Computed values

When W2VN3 (P-62c, #190) is calculated with SCAN+rVV10 (remark: doubtful: it includes the strain energy of another functional's geometry), the energy of mixing ΔE_mix (reference states: WN and VN, both in space group P-6m2) is -82.87 meV per atom.
When VWN2 (P-62m) is calculated with r2SCAN (remark: doubtful: the cell and its end members may not have kept one structure), the energy of mixing ΔE_mix (reference states: WN and VN, both in space group P-6m2) is -103.7 meV per atom.